Calculations on the band of the symmetric C-H stretch of CH3 bonded to C (2 modes per cell) at the reacting site after the step Ru(dmbd)(CO)3 → Ru(dmbd)(CO)2* + CO (dmbd = 2,3-dimethylbutadiene) on β-Si3N4(0001) with 6.0 NH2 and 6.0 NH per nm² (1.5 nm² cell) with PBEsol (remark: the product may have lower forms) yield a mean length of the bonds involved in the stretch of 1.106 Å.
With r2SCAN+rVV10, we obtain for the band of the Si-O stretch of OH bonded to Si (one mode per cell) at the reacting site after the step La-O-H* + Hf(NMe2)4 → La-O-Hf(NMe2)3* + HNMe2 (earlier: LaCp3 binds at O-H and loses Cp as CpH, then H2O replaces the grafted group's Cp with OH, releasing CpH (twice)) on α-cristobalite SiO2(101) with 4.9 single silanols per nm² (1.6 nm² cell) (remark: other bonds also changed, which the equation doesn't show; the product may have lower forms) a mean length of the bonds involved in the stretch of 1.641 Å, a Cartesian interatomic force constant along the bond of 24.4 eV/Å² and an assigned motion's contribution to the vibrational band of 79 %.
Calculations on the band of the Al-O stretch of OH bonded to two Al (mixed with the Al-O stretch of OH bonded to two Al and Ru; one mode per cell) at the reacting site after the step O-H* + Ru(EtCp)2 → O-Ru(EtCp)* + EtCpH on hydroxylated α-Al$_2$O$_3$(0001) surface with 15.3 bridging OH groups per nm² (1.4 nm² cell) with r2SCAN+rVV10 (remark: the product may have lower forms) yield a mean length of the bonds involved in the stretch of 1.826 Å and a Cartesian interatomic force constant along the bond of 9.8 eV/Å².
Calculations on the band of the Si-H stretch of SiH bonded to three Si (2 modes per cell) beside the reacting site before the step SiH2Cl2(g) → SiHCl2* + H* (at two neighbouring top atoms (bare Si and bare Si)) on otherwise H-covered Si(111) (1.2 nm² cell) with rev-vdW-DF2 yield a mean length of the bonds involved in the stretch of 1.508 Å.
Calculations on the band of the symmetric Mo-O stretch of OH bonded to three Mo (one mode per cell) at the reacting site after the step H2O → OH* + H* (H2O dissociates at a bond to H) on Mo(110)-(2×1)-O with O in threefold hollows at half-monolayer coverage (1.1 nm² cell) with PBEsol (remark: the product may have lower forms) yield a mean length of the bonds involved in the stretch of 2.123 Å.
Calculations on the band of the Hf-O stretch of OH bonded to Hf (mixed with the motion of the slab's own bonds; torsion of OH bonded to Hf; one mode per cell) at the reacting site before the step O-H* + ZrCl4 → O-ZrCl3* + HCl on hydroxylated m-HfO$_2$($\bar{1}$11) with 2.3 terminal and 2.3 bridging OH groups per nm² (1.3 nm² cell) with rev-vdW-DF2 yield a mean length of the bonds involved in the stretch of 2.050 Å.
With rev-vdW-DF2, we obtain for the band of the O-H stretch of OH bonded to Ga (one mode per cell) at the reacting site before the step O-H* + O-SiMe2(NMe2)* → (O)2SiMe2* + HNMe2 (earlier: SiMe2(NMe2)2 binds at O-H and loses NMe2 as HNMe2) on amorphous InGaZnO4 with 6.9 OH per nm² (1.2 nm² cell) (remark: one small patch, and a learned potential made the glass) a mean length of the bonds involved in the stretch of 0.974 Å.
Calculations on the band of the antisymmetric C-H stretch of CH3 bonded to Si (6 modes per cell) at the reacting site after the step S-H* + SiMe3(NMe2) → S-SiMe3* + HNMe2 on dimerized Ge(100)-(2×1) slab with one Ge–SH and one Ge–H bond per dimer (all Ge–SH on the same side of the row) (1.3 nm² cell) with PBEsol (remark: the product may have lower forms) yield a mean length of the bonds involved in the stretch of 1.103 Å.
Calculations on the band of the C-H stretch of CH bonded to two C and Ru (the higher in wavenumber of 2 such; 8 modes per cell) at the reacting site after the step RuCp2 → C10H9Ru* + H* (RuCp2 dissociates at a C-H bond of a ring) on iridium(111) carrying a quarter monolayer of oxygen in fcc hollows, (2×2) (1.0 nm² cell) with rev-vdW-DF2 (remark: the product may have lower forms) yield a mean length of the bonds involved in the stretch of 1.089 Å.